First-principles data

[RPA@PBEsol//r²SCAN+rVV10] CH4 adsorbed on bare Ru(0001), coverage 0.99 per nm², intact (remark: this method missed its lab check): adsorption energy E_ads (negative = exothermic) = -0.02 eV
[ωB97M-V//r²SCAN+rVV10] α-AlF3(01-12) with one added AlF3 unit, ligand transfer F* + HCOOH → HCOO* + HF, which hands HCOO to the added Al atom (originally bonded to 5 F), 1.92 nm² cell (remark: not checked against measurements; the product has a lower form): energy change of reaction, separated reactants to products after desorption = 0.51 eV, desorption energy of the volatile product = 1.48 eV